DFT results

| Crystal | Symmetry | Method | Result |
|---|---|---|---|
| ZnIrCoY2 | Imm2 | DFT-r2SCAN | D(E_F) with spin-orbit interaction 0.41 per eV per atom; E_coh with spin-orbit coupling 4.65 eV atom⁻¹ |
| Hf4CTe5 | C2/m | DFT-r2SCAN | D(E_F) with spin-orbit interaction 0.49 per eV per atom |
| Sc3NiIr | Pmmn | DFT-r2SCAN | D(E_F) with spin-orbit interaction 0.93 per eV per atom; E_coh with spin-orbit coupling 5.22 eV atom⁻¹ |
| Au6BaGe4 | P1 | DFT-r2SCAN | D(E_F) with spin-orbit interaction 0.30 per eV per atom |
| Fe2YbP2 | I4/mmm | DFT-r2SCAN | D(E_F) with spin-orbit interaction 0.95 per eV per atom |
| Pd2Ni2ZrHf2As4 | Pm | DFT-r2SCAN | D(E_F) with spin-orbit interaction 0.11 per eV per atom |
| TiSb | P2_13 | DFT-r2SCAN | D(E_F) with spin-orbit interaction 0.53 per eV per atom |
| Ca3Mn2CmO8 | P4mm | r2SCAN+U | D(E_F) with spin-orbit interaction 0.06 per eV per atom |
| Hf3GeC | Cmcm | DFT-r2SCAN | D(E_F) with spin-orbit interaction 0.46 per eV per atom |
| BaAuInGe2 | I4mm | DFT-r2SCAN | D(E_F) with spin-orbit interaction 0.32 per eV per atom |
| Al3InPt4Ca2 | P-4m2 | DFT-r2SCAN | D(E_F) with spin-orbit interaction 0.41 per eV per atom |
| ZnAu9Mg2 | P4/mmm | DFT-r2SCAN | D(E_F) with spin-orbit interaction 0.31 per eV per atom |
| SnRh3La2 | R-3m | DFT-r2SCAN | D(E_F) with spin-orbit interaction 0.50 per eV per atom |
| PdTaTi | P4/nmm | DFT-r2SCAN | D(E_F) with spin-orbit interaction 0.73 per eV per atom |
| Co6Mn5Sb | Immm | DFT-r2SCAN | D(E_F) with spin-orbit interaction 0.58 per eV per atom |
| Sr2RhPtGa4 | Amm2 | DFT-r2SCAN | D(E_F) with spin-orbit interaction 0.45 per eV per atom |
| AlAuAgSc | F-43m | DFT-r2SCAN | D(E_F) with spin-orbit interaction 0.39 per eV per atom |
| SnAuPd14 | Amm2 | DFT-r2SCAN | D(E_F) with spin-orbit interaction 1.26 per eV per atom |
| Ga9Ir2La3 | Immm | DFT-r2SCAN | D(E_F) with spin-orbit interaction 0.45 per eV per atom |
| Sc6Ge2BiTe3 | C2/m | DFT-r2SCAN | D(E_F) with spin-orbit interaction 0.27 per eV per atom |
| Pt4Rh3 | Immm | DFT-r2SCAN | D(E_F) with spin-orbit interaction 1.57 per eV per atom; E_coh with spin-orbit coupling 5.22 eV atom⁻¹ |
| SnNb | Cmcm | DFT-r2SCAN | D(E_F) with spin-orbit interaction 0.47 per eV per atom |
| YPdSn | P-62m | DFT-r2SCAN | D(E_F) with spin-orbit interaction 0.33 per eV per atom |
| TaCr2Te6 | C2/m | r2SCAN+rVV10 | D(E_F) with spin-orbit interaction 0.29 per eV per atom |